Formula & Space group & Theory & Result \\
\hline
SnCdAsP & No. 24 & PBE & mean P–neighbor distance (4 nearest neighbors) 2.586 angstrom \\
Ga$_{6}$In$_{6}$As$_{2}$PSb$_{9}$ & No. 1 & r2SCAN & mean P–neighbor distance (4 nearest neighbors) 2.552 angstrom \\
Al$_{2}$Ga$_{2}$NAs$_{2}$P & No. 6 & PBE & mean P–neighbor distance (4 nearest neighbors) 2.367 angstrom; mean As–neighbor distance (4 nearest neighbors) 2.441 angstrom \\
Al$_{3}$In$_{3}$SbP$_{3}$As$_{2}$ & No. 8 & PBEsol & mean P–neighbor distance (4 nearest neighbors) 2.494 angstrom; mean Sb–neighbor distance (4 nearest neighbors) 2.658 angstrom \\